* Ba2LaInO5 [Cmc21, No. 36]: DFT-r2SCAN high-frequency dielectric constant 4.15, ionic dielectric constant 16.1, optical refractive index 2.04, birefringence δ 0.089, sub-bandgap reflectance 0.117, optical polarizability 19.3 Å³ per formula unit
* CdZnSeS [P3m1]: DFT-HSE06 high-frequency dielectric constant 5.64, optical refractive index 2.37, birefringence δ 0.052, sub-bandgap reflectance 0.166, optical polarizability 13.9 Å³ per formula unit
* TeSO4 [Cc, No. 9]: DFT-r2SCAN high-frequency dielectric constant 3.96, ionic dielectric constant 12.5, optical refractive index 1.99, birefringence δ 0.265, sub-bandgap reflectance 0.109, optical polarizability 10.7 Å³ per formula unit
* Fe4O5 [Cmcm, No. 63]: r2SCAN+U and HSE06 high-frequency dielectric constant 7.03, ionic dielectric constant 16.1, optical refractive index 2.65, birefringence δ 0.232, sub-bandgap reflectance 0.204, optical polarizability 14.4 Å³ per formula unit
* Ag2CdSiO4 [I-4]: DFT-r2SCAN high-frequency dielectric constant 4.49, ionic dielectric constant 26.2, optical refractive index 2.12, birefringence δ 0.039, sub-bandgap reflectance 0.129, optical polarizability 13.6 Å³ per formula unit
* vacancy-ordered double perovskite Cs2TeBr6 [Fm-3m, No. 225]: DFT-HSE06 high-frequency dielectric constant 3.92, optical refractive index 1.98, birefringence δ 0.000, sub-bandgap reflectance 0.108, optical polarizability 37.7 Å³ per formula unit
* ZrTiS6 [Pm]: r2SCAN and r2SCAN+rVV10 high-frequency dielectric constant 8.22, ionic dielectric constant 3.69, optical refractive index 2.87, birefringence δ 0.784, sub-bandgap reflectance 0.233, optical polarizability 26.7 Å³ per formula unit
* CsCuF4 [I4/mcm, No. 140]: DFT-HSE06 high-frequency dielectric constant 2.23, optical refractive index 1.49, birefringence δ 0.097, sub-bandgap reflectance 0.039, optical polarizability 8.18 Å³ per formula unit
* NaSr3BiO6 [R-3c]: DFT-HSE06 high-frequency dielectric constant 3.52, optical refractive index 1.88, birefringence δ 0.035, sub-bandgap reflectance 0.093, optical polarizability 18.3 Å³ per formula unit
* GaSiAsS [P3m1, No. 156]: r2SCAN and r2SCAN+rVV10 high-frequency dielectric constant 7.58, ionic dielectric constant 1.52, optical refractive index 2.75, birefringence δ 0.517, sub-bandgap reflectance 0.218, optical polarizability 14.7 Å³ per formula unit
* Ba2YCu2InO7 [P4/mmm, No. 123]: r2SCAN and HSE06 (remark: has imaginary modes) high-frequency dielectric constant 4.65, optical refractive index 2.16, birefringence δ 0.150, sub-bandgap reflectance 0.134, optical polarizability 24.1 Å³ per formula unit, highest LO frequency of the IR-active modes 682 cm⁻¹
* CuNiCr2O8 [C2/m]: DFT-HSE06 high-frequency dielectric constant 4.63, optical refractive index 2.15, birefringence δ 0.188, sub-bandgap reflectance 0.133, optical polarizability 18.3 Å³ per formula unit
* WMo2Te4Se2 [P3m1, No. 156]: r2SCAN and r2SCAN+rVV10 high-frequency dielectric constant 13.7, ionic dielectric constant 0.80, optical refractive index 3.70, birefringence δ 1.592, sub-bandgap reflectance 0.330, optical polarizability 42.8 Å³ per formula unit
* Sr2ScAlS5 [Cmc21, No. 36]: DFT-r2SCAN high-frequency dielectric constant 5.09, ionic dielectric constant 7.96, optical refractive index 2.26, birefringence δ 0.094, sub-bandgap reflectance 0.149, optical polarizability 28.4 Å³ per formula unit
* Ca2Mn3O8 [C2/m]: DFT-HSE06 high-frequency dielectric constant 4.87, optical refractive index 2.21, birefringence δ 0.468, sub-bandgap reflectance 0.141, optical polarizability 20.2 Å³ per formula unit
* Y2V2O7 [Fd-3m, No. 227]: DFT-HSE06 high-frequency dielectric constant 5.48, optical refractive index 2.34, birefringence δ 0.000, sub-bandgap reflectance 0.161, optical polarizability 17.9 Å³ per formula unit